Computed values

[transition-state theory on optB88-vdW//r²SCAN+rVV10 (no better than guessing on published processes)] amorphous WO3 with 4.1 OH per nm² (a model of tungsten's native oxide) versus amorphous SiO2 with 4.1 OH per nm², initial uptake of MoCl5 after the inhibitor bis(dimethylamino)dimethylsilane (100 Pa; a full layer wherever it stays), precursor at 10 Pa (remark: r2SCAN+rVV10 missed its lab check on sticking probabilities; first steps on ideal surfaces, not a film's selectivity; one patch of a glass that a learned potential made; the slab has a lower form; this approach missed its lab check on selectivity; uptake on oxidised W may be too high): log₁₀ of the uptake selectivity ratio, oxidized W over SiO2, at 250 °C = 6.3